First-principles data

F-terminated Si(111) with one F per top-layer Si atom, etch step (*Si)3Si• + HBr(g) → (*Si)3SiBr + H(g) (the dangling bond taking Br from HBr), 1.15 nm² cell by transition-state theory on HSE06-D3(BJ)//r²SCAN+rVV10 with a ωB97M-V cluster correction (remark: r2SCAN+rVV10 missed its lab check on barriers; semilocal DFT tends to lower or remove radicals' barriers) => lg(r/s⁻¹) per free surface site at 25 °C, starting from the gas at a pressure of 1 Torr -3.4, lg(r/s⁻¹) per free surface site at 250 °C, starting from the gas at a pressure of 1 Torr -0.1, lg(r/s⁻¹) per free surface site at 600 °C, starting from the gas at a pressure of 1 Torr 1.8, log10 of the rate constant (s⁻¹) from the adsorbed state at 25 °C 1.6, log10 of the rate constant (s⁻¹) from the adsorbed state at 250 °C 6.6, log10 of the rate constant (s⁻¹) from the adsorbed state at 600 °C 9.3
fluorinated (-111)-oriented slab of monoclinic ZrO2 with 18.0 × 10¹⁴ fluorine atoms per cm², ligand transfer F* + GeCl4 → Cl* + GeFCl3, which hands Cl to a top Zr atom (originally bonded to 5 F and 3 O), 1.33 nm² cell by transition-state theory on RPBE//r²SCAN+rVV10 (remark: r2SCAN+rVV10 missed its lab check on barriers; a higher saddle may lie on the way; the products lie above the transition state; the starting site has a lower form; the surface is metastable, as it has a lower form) => lg(r/s⁻¹) per free surface site at 150 °C, starting from the gas at a pressure of 1 Torr -27.1, lg(r/s⁻¹) per free surface site at 250 °C, starting from the gas at a pressure of 1 Torr -21.8, lg(r/s⁻¹) per free surface site at 350 °C, starting from the gas at a pressure of 1 Torr -18.2
(0001)-oriented α-Al2O3 with a hydroxylated surface, 15.3 bridge-bonded OH per nm², reaction O-H* + SiH4 → O-SiH3* + H2 (first ligand exchange), 1.37 nm² cell by transition-state theory on ωB97M-V//r²SCAN+rVV10 (remark: r2SCAN+rVV10 missed its lab check on barriers) => log rate (base 10, s⁻¹ per free site) with the gas at 1 Torr as the initial state, at 100 °C -16.6, log rate (base 10, s⁻¹ per free site) with the gas at 1 Torr as the initial state, at 200 °C -12.7, log rate (base 10, s⁻¹ per free site) with the gas at 1 Torr as the initial state, at 300 °C -10.1, log rate (base 10, s⁻¹ per free site) with the gas at 1 Torr as the initial state, at 400 °C -8.2, log10 of the rate constant in s⁻¹ from the adsorbed state at 100 °C -10.8, log10 of the rate constant in s⁻¹ from the adsorbed state at 200 °C -6.2
α-cristobalite SiO2(101) with 4.9 Q3 silanols (single Si-OH) per nm², reaction O-H* + BBr3 → O-BBr2* + HBr (first ligand exchange), 1.63 nm² cell by transition-state theory on HSE06-D3(BJ)//r²SCAN+rVV10 (remark: r2SCAN+rVV10 missed its lab check on barriers) => log rate (base 10, s⁻¹ per free site) with the gas at 1 Torr as the initial state, at 400 °C 4.2, log10 of the rate constant in s⁻¹ from the adsorbed state at 100 °C 8.6, log10 of the rate constant in s⁻¹ from the adsorbed state at 200 °C 9.4, log10 of the rate constant in s⁻¹ from the adsorbed state at 300 °C 9.9, log10 of the rate constant in s⁻¹ from the adsorbed state at 400 °C 10.3
otherwise H-covered Si(001)-(2×1) with SB steps (rebonded), reaction Ge2H6(g) → GeH3* + GeH3* (dissociative adsorption) at two neighbouring rebonded atoms at a step's foot (bare Ge and bare Ge), 4.73 nm² cell by transition-state theory on RPBE//r²SCAN+rVV10 (remark: r2SCAN+rVV10 missed its lab check on barriers) => log rate (base 10, s⁻¹ per free site) with the gas at 1 Torr as the initial state, at 400 °C -4.1, log rate (base 10, s⁻¹ per free site) with the gas at 1 Torr as the initial state, at 600 °C -2.8, log rate (base 10, s⁻¹ per free site) with the gas at 1 Torr as the initial state, at 800 °C -1.9, log rate (base 10, s⁻¹ per free site) with the gas at 1 Torr as the initial state, at 1000 °C -1.3
fluorinated bixbyite In2O3(111), F areal density 3.4 × 10¹⁴ cm⁻², ligand transfer F* + HCl → Cl* + HF, which hands Cl to a top In atom (originally bonded to 3 O and 3 F), 1.78 nm² cell by transition-state theory on r²SCAN+rVV10 (remark: this method missed its lab check on barriers; a barrierless path may exist) => lg(r/s⁻¹) per free surface site at 150 °C, starting from the gas at a pressure of 1 Torr 1.0, lg(r/s⁻¹) per free surface site at 250 °C, starting from the gas at a pressure of 1 Torr 1.2, lg(r/s⁻¹) per free surface site at 350 °C, starting from the gas at a pressure of 1 Torr 1.4, log10 of the rate constant (s⁻¹) from the adsorbed state at 150 °C 7.9, log10 of the rate constant (s⁻¹) from the adsorbed state at 250 °C 8.5, log10 of the rate constant (s⁻¹) from the adsorbed state at 350 °C 9.0
β-Si3N4(10-10) with 4.5 NH2 and 4.5 NH per nm², reaction NH2* + HCOOH → O2CH* + NH3 (surface group's replacement), 1.32 nm² cell by transition-state theory on rev-vdW-DF2//r²SCAN+rVV10 (remark: not checked against measurements; a barrierless path may exist) => log rate (base 10, s⁻¹ per free site) with the gas at 1 Torr as the initial state, at 200 °C -1.1, log rate (base 10, s⁻¹ per free site) with the gas at 1 Torr as the initial state, at 300 °C -0.8, log rate (base 10, s⁻¹ per free site) with the gas at 1 Torr as the initial state, at 400 °C -0.5, log10 of the rate constant in s⁻¹ from the adsorbed state at 100 °C -1.8, log10 of the rate constant in s⁻¹ from the adsorbed state at 200 °C 1.2, log10 of the rate constant in s⁻¹ from the adsorbed state at 300 °C 3.1
bare Rh(111), reaction H2O → OH* + H* (dissociative adsorption), 0.99 nm² cell by transition-state theory on RPBE//r²SCAN+rVV10 (remark: r2SCAN+rVV10 missed its lab check on barriers; its electronic state is in doubt; r2SCAN+rVV10's magnetism here may be an artefact) => log rate (base 10, s⁻¹ per free site) with the gas at 1 Torr as the initial state, at 100 °C -8.2, log rate (base 10, s⁻¹ per free site) with the gas at 1 Torr as the initial state, at 200 °C -5.9, log rate (base 10, s⁻¹ per free site) with the gas at 1 Torr as the initial state, at 300 °C -4.4, log rate (base 10, s⁻¹ per free site) with the gas at 1 Torr as the initial state, at 400 °C -3.2
(010)-oriented YF3 surface, ligand transfer F* + SiCl2(CH3)2 → Cl* + SiFCl(CH3)2, which hands Cl to a top Y atom (originally bonded to 8 F), 1.66 nm² cell by transition-state theory on RPBE//r²SCAN+rVV10 (remark: r2SCAN+rVV10 missed its lab check on barriers; a higher saddle may lie on the way; the saddle covers only a later part of the step) => lg(r/s⁻¹) per free surface site at 150 °C, starting from the gas at a pressure of 1 Torr -14.2, lg(r/s⁻¹) per free surface site at 250 °C, starting from the gas at a pressure of 1 Torr -11.3, lg(r/s⁻¹) per free surface site at 350 °C, starting from the gas at a pressure of 1 Torr -9.4
Ge(100)(2×1) with two H atoms per dimer (one on each Ge), etch step (*Ge)2(*GeH)GeH + NH3(g) → (*Ge)(*GeH)GeH(NH2) + *GeH (NH3 breaking the Ge-Ge back bond), 1.28 nm² cell by transition-state theory on RPBE//r²SCAN+rVV10 (remark: r2SCAN+rVV10 missed its lab check on barriers) => log10 of the rate of passage through the TS in s⁻¹ per free site from the gas-phase reactant at 1 Torr and 25 °C -27.5, log10 of the rate of passage through the TS in s⁻¹ per free site from the gas-phase reactant at 1 Torr and 250 °C -14.7, log10 of the rate of passage through the TS in s⁻¹ per free site from the gas-phase reactant at 1 Torr and 600 °C -7.7
hydroxylated monoclinic HfO2(-111), with 2.3 terminal OH and 2.3 bridging OH per nm², reaction O-HfI3* + H2O → O-HfI2(OH)* + HI (co-reactant's ligand exchange; following O-H* + HfI4 → O-HfI3* + HI; the grafted Hf is bonded to two O and one OH of the surface), 1.31 nm² cell by transition-state theory on rev-vdW-DF2//r²SCAN+rVV10 (remark: r2SCAN+rVV10 missed its lab check on barriers; the barrier may be largely the molecule's release from another site; the products lie above the transition state) => log rate (base 10, s⁻¹ per free site) with the gas at 1 Torr as the initial state, at 400 °C 4.9, log10 of the rate constant in s⁻¹ from the adsorbed state at 100 °C -2.1, log10 of the rate constant in s⁻¹ from the adsorbed state at 200 °C 1.2, log10 of the rate constant in s⁻¹ from the adsorbed state at 300 °C 3.4, log10 of the rate constant in s⁻¹ from the adsorbed state at 400 °C 5.0
otherwise H-covered 4H-SiC(0001), reaction SiHCl3(g) → SiCl3* + H* (dissociative adsorption) at two neighbouring top atoms (bare Si and bare Si), 0.98 nm² cell by transition-state theory on r²SCAN+rVV10 (remark: this method missed its lab check on barriers; a barrierless path may exist; a spin crossing wasn't calculated; its electronic state is in doubt) => log rate (base 10, s⁻¹ per free site) with the gas at 1 Torr as the initial state, at 1100 °C 2.9, log rate (base 10, s⁻¹ per free site) with the gas at 1 Torr as the initial state, at 1350 °C 2.9, log rate (base 10, s⁻¹ per free site) with the gas at 1 Torr as the initial state, at 1600 °C 2.9
clean germanium (001) surface with a 2×1 reconstruction, reaction AsH3(g) → AsH2* + H* (dissociative adsorption; AsH2 goes to the Ga atom and H to the Ge atom) at the two atoms of one dimer (bare Ge and bare Ga), 2.56 nm² cell by transition-state theory on HSE06-D3(BJ)//r²SCAN+rVV10 (remark: r2SCAN+rVV10 missed its lab check on barriers; a higher saddle may lie on the way) => log rate (base 10, s⁻¹ per free site) with the gas at 1 Torr as the initial state, at 300 °C 3.0, log rate (base 10, s⁻¹ per free site) with the gas at 1 Torr as the initial state, at 400 °C 3.1, log rate (base 10, s⁻¹ per free site) with the gas at 1 Torr as the initial state, at 500 °C 3.1
a-InGaZnO4 with 6.9 OH/nm², reaction O-SiH2(NHtBu)* + H2O → O-SiH2(OH)* + tBuNH2 (co-reactant's ligand exchange; following O-H* + SiH2(NHtBu)2 → O-SiH2(NHtBu)* + tBuNH2; the grafted Si is bonded to one O of the surface), 1.16 nm² cell by transition-state theory on r²SCAN+rVV10 (remark: this method missed its lab check on barriers; one patch of a glass that a learned potential made) => log rate (base 10, s⁻¹ per free site) with the gas at 1 Torr as the initial state, at 100 °C 4.4, log rate (base 10, s⁻¹ per free site) with the gas at 1 Torr as the initial state, at 200 °C 3.7, log rate (base 10, s⁻¹ per free site) with the gas at 1 Torr as the initial state, at 300 °C 3.3, log rate (base 10, s⁻¹ per free site) with the gas at 1 Torr as the initial state, at 400 °C 3.0, log10 of the rate constant in s⁻¹ from the adsorbed state at 100 °C 6.8, log10 of the rate constant in s⁻¹ from the adsorbed state at 200 °C 8.0
H-precovered Si0.75Ge0.25(001)-(2×1), reaction site excepted, under −1.0% epitaxial strain to match Si, reaction SiH2Cl2(g) → SiH2Cl* + Cl* (dissociative adsorption) at the two atoms of one dimer (bare Ge and bare Ge), 2.36 nm² cell by transition-state theory on RPBE//r²SCAN+rVV10 (remark: r2SCAN+rVV10 missed its lab check on barriers; one random arrangement of the alloy) => log rate (base 10, s⁻¹ per free site) with the gas at 1 Torr as the initial state, at 400 °C -3.6, log rate (base 10, s⁻¹ per free site) with the gas at 1 Torr as the initial state, at 600 °C -2.4, log rate (base 10, s⁻¹ per free site) with the gas at 1 Torr as the initial state, at 800 °C -1.6, log rate (base 10, s⁻¹ per free site) with the gas at 1 Torr as the initial state, at 1000 °C -1.1
unpassivated MgO(100) surface, etch step CHF3(g) → CHF2 (on 1 Mg and 1 O) + F (on 1 Mg) (CHF3 breaking its C-F bond), 1.41 nm² cell by transition-state theory on rev-vdW-DF2//r²SCAN+rVV10 (remark: not checked against measurements) => log10 of the rate of passage through the TS in s⁻¹ per free site from the gas-phase reactant at 1 Torr and 25 °C -33.3, log10 of the rate of passage through the TS in s⁻¹ per free site from the gas-phase reactant at 1 Torr and 250 °C -18.1, log10 of the rate of passage through the TS in s⁻¹ per free site from the gas-phase reactant at 1 Torr and 600 °C -9.9, log10 of the rate constant in s⁻¹ for reaction from the adsorbed state at 25 °C -25.9, log10 of the rate constant in s⁻¹ for reaction from the adsorbed state at 250 °C -9.4, log10 of the rate constant in s⁻¹ for reaction from the adsorbed state at 600 °C -0.6